Computed values

- GaN(0001) with three Cl for every four top Ga atoms, one impact of a neutral 35 eV Ar atom, 0° incidence, aimed 0.1 Å from the midpoint of the widest opening between the uppermost atoms, line of flight 0.89 Å from a Ga atom lying 0.1 Å beneath the top and 0.96 Å from a N atom lying 0.7 Å beneath the top, T$_{slab}$ = 0 K: r2SCAN molecular dynamics (remark: not checked against measurements; one trajectory, not a mean) exit energy of the reflected Ar 2.59 eV, E$_f$/E$_i$ of the scattered Ar 7.4 %, final polar angle of the scattered Ar atom relative to the surface normal 18 °, scattering angle θ of reflected argon (from the direction of incidence) 162 °
- Si(100)-(2×1), with one Cl on each dimer atom, one impact of a neutral 50 eV Ar atom, incident at 30° from the normal, on a line that passes 1.19 Å from Cl 1.9 Å above the top and 1.03 Å from Si 1.2 Å below the top, slab at 0 K: r2SCAN molecular dynamics (remark: not checked against measurements; one trajectory, not a mean) exit energy of the reflected Ar 2.14 eV, E$_f$/E$_i$ of the scattered Ar 4.3 %, final polar angle of the scattered Ar atom relative to the surface normal 37 °, scattering angle θ of reflected argon (from the direction of incidence) 128 °
- a-SiO$_2$ with an areal Si-CH$_3$ density of 4.1 per nm², one impact of a neutral 35 eV Ar atom, θ$_{in}$ = 0°, aimed 0.1 Å from the midpoint of the largest gap between the top atoms, along a line 1.83 Å from O 1.7 Å deeper than the top and 1.53 Å from O 2.5 Å deeper than the top, surface at 0 K: r2SCAN molecular dynamics (remark: not checked against measurements; the total energy wasn't well conserved; one trajectory, not a mean; a learned potential made the glass) exit energy of the reflected Ar 1.04 eV, E$_f$/E$_i$ of the scattered Ar 3.0 %
- hydroxylated monoclinic HfO2(001), with 7.6 bridging OH per nm², after adding 7.6 HF per nm², one impact of a neutral 25 eV Ar atom, incident at 0° to the surface normal, trajectory 1.80 Å from H (height 0.1 Å above the top) and 0.96 Å from F (depth 0.9 Å below the top), 0 K slab: r2SCAN molecular dynamics (remark: not checked against measurements; the total energy wasn't well conserved; one trajectory, not a mean) exit energy of the reflected Ar 1.24 eV, E$_f$/E$_i$ of the scattered Ar 5.0 %, kinetic energy of the H2O ejected from the front 0.57 eV, rotational and vibrational kinetic energy of the H2O ejected from the front (as it comes clear) 0.02 eV